Computed values

An isolated sheet of SnGeO₂ was studied in DFT (PBE) (remark: doubtful), where its harmonic mean of the directional hole effective masses equals 2.392 m₀.
tetragonal CuGaO₂ (copper gallium oxide) (#99) was studied in r²SCAN+D4, where its DOS within ~0.2 eV of EF equals 0.355 states/eV per atom and its mean Fermi speed equals 5.135 10⁵ m/s.
Within DFT (r2SCAN), cubic Sn₂SrPbO₆ (#225) is found to have a Voigt–Reuss–Hill shear modulus of 96.89 GPa, a polycrystalline Young's modulus (Hill) of 244.0 GPa and a total energy with respect to the I-42m structure of 25.99 meV per atom.
hexagonal NiPdSi (#189) was studied in PET-OMat-S (machine-learned potential), where its cell volume per atom equals 12.7 Å^3/atom.
orthorhombic Sn₃AlV₁₂ (#47) ((100) plane strained biaxially by +1.5%) was studied in DFT (PBE), where its DOS within ~0.4 eV of EF equals 1.262 states/eV per atom, its energy relative to the unstrained structure equals 2.804 meV per atom and its mean in-plane stress (negative in compression) equals 2.813 GPa.
hexagonal AuSrAs (#194) (+3% equibiaxial strain in (10-10), other strain components zero) was studied in PET-OMat-S (machine-learned potential) (remark: without LO-TO splitting), where its highest-frequency Γ mode without LO–TO splitting equals 133 cm⁻¹.
Within HSE06@PBE, rhombohedral Al₂PAs (#160) (+2.4% equibiaxial strain in (0001), other strain components zero) is found to have a calculated direct gap Eg,dir of 2.634 eV.
Within PBE+D3(BJ), As2SeTe2 (R3m) is found to have a heat of formation of -0.04 eV per atom.
TaB2 (P6/mmm) (on the lattice of VB2) was studied in DFT (r2SCAN), where its DOS within ~0.2 eV of EF equals 0.225 states/eV per atom and its mean Fermi speed equals 11.42 10⁵ m/s.
monoclinic Ga₄AlPAs₄ (#8) was studied in PBEsol+D3, where its calculated direct gap Eg,dir equals 1.081 eV.
Within DFT (LDA), B4Ge (R-3m) is found to have a heat of formation of 0.30 eV per atom.
Within PET-OMat-S (machine-learned potential), rhombohedral PbSn₂Si (#160) is found to have a stiffness matrix element C44 of 17.52 GPa, a Poisson's ratio (Hill) of 0.269, a longitudinal sound speed in the polycrystalline material of 3.335 km s⁻¹, a polycrystalline shear wave velocity of 1.875 km s⁻¹ and an elastic Debye temperature θD of 191.8 K.
Within GFN1-xTB (tight binding), h-BN (P63/mmc) (at 4 GPa) is found to have a minimum optical phonon frequency ω_min at the Γ point (imaginary modes negative) of 47.32 cm⁻¹.
tetragonal Ag₄OI₂ (#139) (keeping the Na₄OI₂ lattice) was studied in DFT (PBEsol), where its calculated energy band gap equals 0.00 eV.
orthorhombic Hf₂SrCaO₆ (#38) was studied in DFT (r2SCAN), where its electron effective mass equals 0.56 m₀.
An isolated sheet of AlGaTe₂ was studied in PBEsol+SOC (remark: doubtful), where its electron affinity (EA) equals 3.73 eV.
monoclinic Ga₆WHf (#12) was studied in WC, where its DOS within ~0.2 eV of EF equals 0.368 states/eV per atom.
Within DFT (LDA), orthorhombic W₂NbSi₆ (#69) (under uniaxial strain of +2% in the [001] direction) is found to have a DOS within ~0.2 eV of EF of 0.275 states/eV per atom.
orthorhombic Pb₂ZrTiO₆ (PZT 50/50) (#25) was studied in hybrid DFT (HSE06), where its calculated energy band gap equals 3.46 eV.
cubic PbLi₂ (#227) was studied in PET-OMat-S (machine-learned potential), where its Voigt–Reuss–Hill shear modulus equals 9.45 GPa, its polycrystalline Young's modulus (Hill) equals 25.25 GPa, its stiffness matrix element C11 equals 36.73 GPa, its stiffness matrix element C12 equals 20.25 GPa and its stiffness matrix element C44 equals 10.35 GPa.
Within rev-vdW-DF2, TlI-type tin(II) sulfide is found to have a density of 5.190 g/cc, an average distance from each atom to its closest neighbor of 2.604 Å, a lattice parameter a of 4.086 Å, a length of lattice vector b of 11.51 Å, a length of lattice vector c of 4.102 Å and a ⟨d⟩ from the S site to its 5 NNs of 2.847 Å. In experiments on SnS (herzenbergite, Pnma), the density is 5.22 g/cm³.
Within PBE+D3(BJ), WMoSe2Te2 (P-6m2) (+0.75% biaxial strain in the (0001) plane) is found to have a cell volume per atom of 22.1 Å^3/atom.
Within AM05, hexagonal Ta₂SnBa₃O₉ (#194) (remark: doubtful) is found to have an electron effective mass of 1.12 m₀.
PbV3O4F6 (Fm-3m) was studied in PBE+U, where its cell volume per atom equals 10.3 Å^3/atom.